Simulation summary

[DD-r²SCAN] hexagonal GaN, calcium-sulfur pair (Ca_Ga–S_N), net spin 1 μB at charge +1 and 0 μB at charge 0 (remark: the carrier changes its orbital on the way; from an extrapolated curve; such barriers missed their lab check, and real ones can be far lower): classical capture barrier from the configuration-coordinate curves (hole capture at charge 0) = 0.00 eV
[r2SCAN] ordered Hf0.5Zr0.5O2 in Pc, monoclinic, scandium-vacancy pair (Sc_Hf–V_O), on the O site with 2 Hf + 2 Zr neighbours at a mean 2.19 Å, net spin 0 μB at charge -1 and 1 μB at charge -2 (remark: the pair isn't bound at some charges; from an extrapolated curve; such barriers missed their lab check, and real ones can be far lower): classical capture barrier from the configuration-coordinate curves (electron capture at charge -1) = 0.15 eV, Marcus capture barrier (electron capture at charge -1) = 0.16 eV
[HSE06] hexagonal BN, beryllium replacing boron, net spin 1 μB at charge 0 and 0 μB at charge -1 (remark: from an extrapolated curve; such barriers missed their lab check, and real ones can be far lower): classical capture barrier from the configuration-coordinate curves (hole capture at charge -1) = 0.17 eV, Marcus capture barrier (hole capture at charge -1) = 0.10 eV
[HISS] bixbyite In2O3 in Ia-3, cubic, nitrogen-vacancy pair (N_O–V_O), net spin 1 μB at charge +2 and 0 μB at charge +1, in a metastable form at charge +1 (remark: one charge is never the lowest (negative U); the host also self-traps holes; such barriers missed their lab check, and real ones can be far lower): classical capture barrier from the configuration-coordinate curves (hole capture at charge +1) = 0.16 eV, Marcus capture barrier (hole capture at charge +1) = 0.10 eV
[r2SCAN] alpha-quartz SiO2 in P3221, Mg on Si's site next to Sn on Si's site, net spin 0 μB at charge 0 and 1 μB at charge -1 (remark: it has rearranged away from the named sites; a lower electronic state was found; the carrier moves to other atoms on the way, and a lower barrier may exist; one vibration describes it poorly; such barriers missed their lab check, and real ones can be far lower): classical capture barrier from the configuration-coordinate curves (electron capture at charge 0) = 0.22 eV, Marcus capture barrier (electron capture at charge 0) = 0.20 eV
[HISS] monoclinic HfO2 in P2_1/c, monoclinic, magnesium-titanium pair (Mg_Hf–Ti_Hf), net spin 0 μB at charge 0 and 1 μB at charge -1, in a metastable form at charge -1 (remark: one charge is never the lowest (negative U); the host also self-traps holes; such barriers missed their lab check, and real ones can be far lower): classical capture barrier from the configuration-coordinate curves (hole capture at charge -1) = 1.76 eV, Marcus capture barrier (hole capture at charge -1) = 1.41 eV
[HISS] tetragonal SrTiO3 in I4/mcm, Ru on Ti's site, net spin 2 μB at charge +2 and 3 μB at charge +1 (remark: the carrier changes its orbital on the way; depends on the cell's size; may include a distortion of the host itself; such barriers missed their lab check, and real ones can be far lower): classical capture barrier from the configuration-coordinate curves (electron capture at charge +2) = 1.88 eV, Marcus capture barrier (electron capture at charge +2) = 2.08 eV, classical capture barrier from the configuration-coordinate curves (hole capture at charge +1) = 0.06 eV, Marcus capture barrier (hole capture at charge +1) = 0.06 eV
[HISS] β-Ga2O3, gold replacing gallium, on the Ga site with 6 O neighbours at a mean 2.00 Å, net spin 0 μB at charge 0 and 1 μB at charge -1 (remark: such barriers missed their lab check, and real ones can be far lower): classical capture barrier from the configuration-coordinate curves (electron capture at charge 0) = 0.00 eV, Marcus capture barrier (electron capture at charge 0) = 0.00 eV
[DD-r²SCAN] InGaZnO4 in P2/m, monoclinic, aluminum-oxygen pair (Al_Zn–O_i), with its cations ordered, net spin 0 μB at charge +1 and 1 μB at charge 0, in a metastable form at charge +1 (remark: a lower electronic state was found; one charge is never the lowest (negative U); from an extrapolated curve; such barriers missed their lab check, and real ones can be far lower): classical capture barrier from the configuration-coordinate curves (electron capture at charge +1) = 0.37 eV, Marcus capture barrier (electron capture at charge +1) = 0.22 eV, Marcus capture barrier (hole capture at charge 0) = 0.06 eV
[HSE06] alpha-Al2O3 in R-3c, C on O's site next to a vacancy of O, net spin 0 μB at charge +2 and 1 μB at charge +1, in a metastable form at charge +2 (remark: a lower electronic state was found; the carrier changes its orbital on the way; one vibration describes it poorly; such barriers missed their lab check, and real ones can be far lower): classical capture barrier from the configuration-coordinate curves (hole capture at charge +1) = 0.70 eV
[r2SCAN] beta-Si3N4 in P63/m, vacancy of N next to interstitial H, on the N site with 3 Si neighbours at a mean 1.73 Å, net spin 1 μB at charge +1 and 0 μB at charge 0, in a metastable form at charge 0 (remark: one charge is never the lowest (negative U); a lower electronic state was found; from an extrapolated curve; such barriers missed their lab check, and real ones can be far lower): classical capture barrier from the configuration-coordinate curves (electron capture at charge +1) = 1.17 eV
[HSE06] ZrSiO4 in I41/amd, vacancy of Zr, net spin 2 μB at charge +2 and 1 μB at charge +1 (remark: the carrier changes its orbital on the way; a real capture probably passes through an excited state; from an extrapolated curve; such barriers missed their lab check, and real ones can be far lower): classical capture barrier from the configuration-coordinate curves (hole capture at charge +1) = 0.03 eV
[HSE06] cassiterite (SnO2), copper replacing tin, net spin 4 μB at charge +1 and 3 μB at charge 0, in a metastable form at charge 0 (remark: the spin is unsure; such barriers missed their lab check, and real ones can be far lower): classical capture barrier from the configuration-coordinate curves (hole capture at charge 0) = 0.09 eV
[HSE06] hexagonal La2O3 in P-3m1, trigonal, vanadium replacing lanthanum, net spin 2 μB at charge 0 and 3 μB at charge -1 (remark: one vibration describes it poorly; the host also self-traps holes; such barriers missed their lab check, and real ones can be far lower): classical capture barrier from the configuration-coordinate curves (hole capture at charge -1) = 2.00 eV
[HSE06] α-Ge, silicon-hydrogen pair (Si_Ge–H_i), net spin 0 μB at charge +1 and 1 μB at charge 0 (remark: one charge is never the lowest (negative U); from an extrapolated curve; such barriers missed their lab check, and real ones can be far lower): classical capture barrier from the configuration-coordinate curves (electron capture at charge +1) = 0.08 eV, Marcus capture barrier (electron capture at charge +1) = 0.04 eV, Marcus capture barrier (hole capture at charge 0) = 2.20 eV
[HISS] monoclinic ZrO2 in P2_1/c, monoclinic, nickel replacing zirconium, net spin 1 μB at charge -1 and 2 μB at charge -2 (remark: the host also self-traps holes; such barriers missed their lab check, and real ones can be far lower): classical capture barrier from the configuration-coordinate curves (hole capture at charge -2) = 0.08 eV, Marcus capture barrier (hole capture at charge -2) = 0.02 eV